Calculated properties

* the reaction W(C2H5)F2* → W(C2H5)F* + F* on W(110): rev-vdW-DF2 tungsten-fluorine distance in the activated complex (bond being broken) 3.03 Å, ν‡ (magnitude of the imaginary frequency, fixed slab) 104 cm^-1, q_ads(TS), net Bader charge -0.84 e, ZPVE correction to the forward barrier height -0.04 eV